Calculated properties

formula & space group & case & functional & remark & initial-state shift in Be 1s core-electron binding energy (ΔCEBE) from its perfect-crystal value, for a single atom 1.8 Å from the defect center [eV] & initial-state Be 1s core-level binding-energy shift relative to the perfect crystal, averaged over 3 atoms 2.1 Å from the defect center [eV] & initial-state shift in Be 1s core-electron binding energy (ΔCEBE) from its perfect-crystal value, for a single atom 2.8 Å from the defect center [eV] & initial-state shift in Be 1s core-electron binding energy (ΔCEBE) from its perfect-crystal value, for a single atom 3.6 Å from the defect center [eV] & initial-state shift in Be 1s core-electron binding energy (ΔCEBE) from its perfect-crystal value, for a single atom 5.3 Å from the defect center [eV] \\
\hline
wurtzite BeO & P63mc & interstitial H, charge +1 & r2SCAN & such values missed their lab check, which had only other elements & 1.17 & 0.69 & 0.62 & 0.88 & 0.92 \\